Computed values

According to HSE06, the (010) LaScC surface in Pmmn (13.7 Å film) has a work function Φ of 2.6 eV.
At the HSE06 level, a (11$\bar{2}$0) slab of Ca$_{2}$AgAuAs$_{2}$ (about 9 Å thick, with Hg for the outermost Ag) (remark: doubtful: this k-mesh is coarse for a metal) shows a work function Φ of 4.4 eV.
According to r²SCAN, the (100) WRuNi$_{2}$ surface in I4/mmm (5.4 Å film) has a work function Φ of 4.6 eV.
According to WC, the (100) surface of La2AlSi in P21/m (11.7 Å film) has a work function Φ of 3.5 eV.
According to LDA, the (100) Y$_{2}$Al$_{3}$Si$_{2}$ surface in C2/m (19.8 Å film) has a work function Φ of 3.9 eV.
At the rVV10 level, a two-dimensional structure of NbSn$_{3}$S$_{8}$ in P2/m (2 layers) shows a work function Φ of 5.9 eV.
At the r²SCAN level, the (110) Ca$_{2}$AuGa surface in P4/mmm (10.1 Å film) shows a work function Φ of 3.0 eV.
According to GGA-PBEsol, the (110) surface of CaCuBi in F-43m (11.6 Å film) (remark: doubtful) has a work function Φ of 3.4 eV.
At the HSE06 level, the (101) Mg$_{5}$Au$_{4}$Ge surface in P4/mmm (9.5 Å film) shows a work function Φ of 3.8 eV.
According to GGA-PBEsol, the (001) NiCu$_{6}$ surface in C2/m (7.5 Å film) has a work function Φ of 4.6 eV.
According to r²SCAN, the (100) surface of Y2Au2Pb in P42/mnm (15.9 Å film) has a work function Φ of 3.5 eV.
At the SCAN+rVV10 level, the (110) surface of Sc2RuSn in P4/mmm (4.5 Å film) shows a work function Φ of 3.8 eV.
At the r²SCAN level, the (001) NbRh surface in Pmma (4.8 Å film) shows a work function Φ of 4.3 eV.
According to HSE06, a (11$\bar{2}$0) slab of NiSn (about 14 Å thick, with Ge for the outermost Sn) has a work function Φ of 4.5 eV.
According to r2SCAN+D3(BJ)-ATM, the (11-20) surface of Ti2Ta2Ru3Cu in R3m (4.4 Å film) has a work function Φ of 4.3 eV.
At the rMS-RPBEl level, the (110) TaRuFeAl surface in F$\bar{4}$3m (17.0 Å film) shows a work function Φ of 4.5 eV.
At the GGA-PBEsol level, the (001) surface of Ba2Sr8Mg in C2/m (8.7 Å film) shows a work function Φ of 2.7 eV.
According to GGA-PBEsol, the (11$\bar{2}$0) CrIr$_{2}$Pd surface in R$\bar{3}$m (5.4 Å film) has a work function Φ of 5.0 eV.
According to HSE06, the (101) ordered Mg$_{0.2}$Zn$_{0.8}$Zr surface in P4/mmm (13.0 Å film) has a work function Φ of 3.9 eV.
At the TASK level, the (001) AgSn$_{2}$Bi surface in P2$_{1}$/m (11.1 Å film) shows a work function Φ of 3.8 eV.
At the GGA-PBEsol level, the (001) surface of NbIr in P21/m (4.9 Å film) shows a work function Φ of 4.4 eV.
At the LDA level, the (101) SnTe$_{3}$ surface in P4/nmm (8.3 Å film) shows a work function Φ of 4.8 eV.
At the r2SCAN+SOC level, the (10$\bar{1}$0) HfRhGe surface in P$\bar{6}$2m (17.0 Å film) shows a work function Φ of 4.0 eV.
According to mBEEF, the (110) surface of CaMgLaAg in P4mm (5.3 Å film) has a work function Φ of 3.0 eV.